Calculated properties

Si(111):H, one H on each top Si atom, after substituting Cl for 7.8 H per nm², reaction H(surface) + 1/2 Cl2(g) → Cl(surface) + 1/2 H2(g), A = 1.15 nm² per surface cell by RPBE//r2SCAN+rVV10 (remark: r2SCAN+rVV10 missed its lab check on metals) => mean reaction energy (from zero up to this coverage) -1.43 eV
initially bare Cu(111), after adsorbing 6.1 F per nm², reaction 1/2 F2(g) → F(surface), 0.66 nm² cell by r2SCAN+rVV10 (remark: this method missed its lab check) => mean reaction energy (from zero up to this coverage) -3.18 eV, mean reaction energy (from 4.6 per nm² up to this coverage) -3.20 eV
rearranged form of fluorinated wurtzite ZnO(10-10), with F, after adsorbing 6.0 HF per nm², reaction HF(g) → HF(surface, split or whole), 1.34 nm² cell by HSE06//r2SCAN+rVV10 (remark: not checked against measurements; a rebuilt layer, which a real surface needn't reach) => mean reaction energy (from zero up to this coverage) -1.08 eV, mean reaction energy (from 4.5 per nm² up to this coverage) -1.56 eV
initially bare Ge(100), with buckled dimers (p(2×2)), after adsorbing 12.5 Cl per nm², reaction HCl(g) → Cl(surface) + 1/2 H2(g), 1.28 nm² cell by RPBE//r2SCAN+rVV10 (remark: r2SCAN+rVV10 missed its lab check on metals; a rebuilt layer, which a real surface needn't reach) => mean reaction energy (from zero up to this coverage) -0.42 eV
initially bare Ru(0001), after adsorbing 1.3 F per nm², reaction 1/2 F2(g) → F(surface), 0.76 nm² cell by r2SCAN+rVV10 (remark: this method missed its lab check) => mean reaction energy (from zero up to this coverage) -3.35 eV
(101̄0)-oriented β-phase Si₃N₄, starting from a bare surface, with 3.0 adsorbed Cl per square nanometer, reaction HCl(g) → Cl(surface) + 1/2 H2(g), A = 1.32 nm² per surface cell by RPBE//r2SCAN+rVV10 (remark: not checked against measurements; a rebuilt layer, which a real surface needn't reach) => mean reaction energy (from zero up to this coverage) -1.95 eV
initially bare TiN(100), after adsorbing 2.8 H per nm², reaction 1/2 H2(g) → H(surface), 0.71 nm² cell by RPBE//r2SCAN+rVV10 (remark: not checked against measurements) => mean reaction energy (from zero up to this coverage) 0.38 eV, mean reaction energy (from 1.4 per nm² up to this coverage) 0.44 eV
initially bare α-quartz SiO2(0001), closed by siloxane bridges, after adsorbing 7.0 HF per nm², reaction HF(g) → HF(surface, split or whole), 1.44 nm² cell by r2SCAN+rVV10 (remark: not checked against measurements; a rebuilt layer, which a real surface needn't reach) => mean reaction energy (from zero up to this coverage) -1.21 eV, mean reaction energy (from 4.9 per nm² up to this coverage) -0.74 eV
Si₀.₅Ge₀.₅(100)-(2×1):H surface (one H on each dimer atom) with 19.6 O per nm² then adsorbed, reaction 1/2 O2(g) → O(surface), A = 1.23 nm² per surface cell by r2SCAN+rVV10 (remark: this method missed its lab check on metals; a rebuilt layer, which a real surface needn't reach; one random arrangement of the alloy) => mean reaction energy (from zero up to this coverage) -3.78 eV, mean reaction energy (from 13.1 per nm² up to this coverage) -3.61 eV
rearranged form of bare monoclinic HfO2(001), after adsorbing 0.9 HBr per nm², reaction HBr(g) → HBr(surface, split or whole), 1.05 nm² cell by rev-vdW-DF2//r2SCAN+rVV10 (remark: not checked against measurements) => mean reaction energy (from zero up to this coverage) -2.63 eV
oxygen-modified ML MoS₂ (8.6 S/nm² replaced, each by 2 O), reaction S(surface) + O2(g) → 2 O(surface) + 1/2 S2(g), A = 1.40 nm² per surface cell by HSE06//r2SCAN+rVV10 (remark: not checked against measurements; a rebuilt layer, which a real surface needn't reach) => mean reaction energy (from zero up to this coverage) -1.21 eV
(0001) surface of AlN, three quarters of its topmost aluminum atoms capped by NH₂ and the remainder by NH₃, after exchanging 1.0 NH₂ per square nanometer for fluorine, reaction NH2(surface) + 1/2 F2(g) → F(surface) + 1/2 N2(g) + H2(g), A = 1.00 nm² per surface cell by rev-vdW-DF2//r2SCAN+rVV10 (remark: not checked against measurements; the polar slab has an unscreened field) => mean reaction energy (from zero up to this coverage) -3.53 eV
rearranged configuration of the OH-covered amorphous InGaZnO₄ surface after exchange of 1.7 OH groups per nm² for F, reaction OH(surface) + HF(g) → F(surface) + H2O(g), A = 1.16 nm² per surface cell by rev-vdW-DF2//r2SCAN+rVV10 (remark: not checked against measurements; one patch of a glass that a learned potential made) => mean reaction energy (from zero up to this coverage) -0.37 eV, mean reaction energy (from 0.9 per nm² up to this coverage) -0.38 eV
initially bare amorphous Al₂O₃ surface at an adsorbed HCl coverage of 0.9 nm⁻², reaction HCl(g) → HCl(surface, split or whole), A = 1.11 nm² per surface cell by rev-vdW-DF2//r2SCAN+rVV10 (remark: not checked against measurements; a rebuilt layer, which a real surface needn't reach; one patch of a glass that a learned potential made) => mean reaction energy (from zero up to this coverage) -2.42 eV
Mo(110), with half a layer of O in threefold hollows (2×1), after adsorbing 21.5 F per nm², reaction HF(g) → F(surface) + 1/2 H2(g), 1.12 nm² cell by RPBE//r2SCAN+rVV10 (remark: r2SCAN+rVV10 missed its lab check; a rebuilt layer, which a real surface needn't reach) => mean reaction energy (from zero up to this coverage) -0.31 eV
MgO(100) slab with 0.7 HCl per nm² adsorbed on its originally bare surface, reaction HCl(g) → HCl(surface, split or whole), A = 1.41 nm² per surface cell by HSE06//r2SCAN+rVV10 (remark: not checked against measurements) => mean reaction energy (from zero up to this coverage) -1.18 eV